First-principles data

Th2Hf3 in Cmcm
functional: DFT (r2SCAN)
modulus of elasticity in shear: 34 GPa
elastic modulus (E): 88 GPa

LiAs3O8 in P2_1/c
functional: r2SCAN+rVV10
modulus of elasticity in shear: 114 GPa
elastic modulus (E): 282 GPa

Ti12SiN16 in I-43m
functional: DFT (r2SCAN)
modulus of elasticity in shear: 173 GPa
elastic modulus (E): 425 GPa

PbMgO3 in R-3
functional: DFT (r2SCAN)
modulus of elasticity in shear: 66.2 GPa
elastic modulus (E): 171 GPa

Ta4WNi15 in I4/m
functional: DFT (r2SCAN)
modulus of elasticity in shear: 108 GPa
elastic modulus (E): 284 GPa

LiCuO2 in C2/m
functional: r2SCAN+U
modulus of elasticity in shear: 49 GPa
elastic modulus (E): 126 GPa

Mg2HfTiN4 in C2/c
functional: r2SCAN+rVV10
modulus of elasticity in shear: 157 GPa
elastic modulus (E): 375 GPa

Sc2ZrInP2S2 in R-3m
functional: DFT (r2SCAN)
modulus of elasticity in shear: 43 GPa
elastic modulus (E): 109 GPa

Ti2MoHg in Fm-3m
functional: r2SCAN+rVV10
modulus of elasticity in shear: 54 GPa
elastic modulus (E): 145 GPa

Sb2TeSe2 in P-3c1
functional: r2SCAN+D4
modulus of elasticity in shear: 9 GPa
elastic modulus (E): 25 GPa

Mg3BeAl4Si4C9 in Cmcm
functional: DFT (LDA)
modulus of elasticity in shear: 128 GPa
elastic modulus (E): 308 GPa

Sm3Au3Sb4 in I-43d
functional: r2SCAN+rVV10
modulus of elasticity in shear: 46 GPa
elastic modulus (E): 118 GPa

Hf2VCo3 in R-3m
functional: DFT (r2SCAN)
modulus of elasticity in shear: 90 GPa
elastic modulus (E): 236 GPa

Ag5Ga6O12 in P-3m1
functional: DFT (r2SCAN)
modulus of elasticity in shear: 39 GPa
elastic modulus (E): 108 GPa

V4Mo2N7 in P6_3mc
functional: DFT (r2SCAN)
modulus of elasticity in shear: 243 GPa
elastic modulus (E): 587 GPa

SnTa2O6 in Pnma
functional: DFT (r2SCAN)
modulus of elasticity in shear: 51 GPa
elastic modulus (E): 121 GPa